DFT (r2SCAN) gives RbCoCrF$_6$ (F-43m) a V/N of 14.0 Å3/atom.